DFT results

NiAs-type MgTe (10-10) [P63/mmc, no. 194], t_film = 14.7 Å / HSEsol / ionization potential: 6.17 eV
CsCl-type IrAl (110), t_film = 10.6 Å / DFT-PBEsol / surface energy: 2.10 J/m²
hexagonal Ta2NbC3 [P-6m2, no. 187], neutral Ta vacancy (V_Ta) (site 1 of 3), 36-atom simulation cell / DFT-PBEsol / density of states within about 0.4 eV of the Fermi level: 0.312 states/eV per atom
orthorhombic ordered TiGa0.5Al0.5 [Pmmm, no. 47], substitutional Ta on the Ti site (Ta_Ti), doped with 25% tantalum and biaxially strained by +1% in the (001) plane (tetragonal {100}) / DFT-PBE / density of states within about 0.4 eV of the Fermi level: 0.706 states/eV per atom